According to r2SCAN meta-GGA, oxygen incorporated on the nitrogen sublattice (site 3 of 5) in trigonal Ga3Al3N5P (P3m1, No. 156) (1 in 15) has a density of states within about 0.4 eV of the Fermi energy of 0.083 states/eV per atom.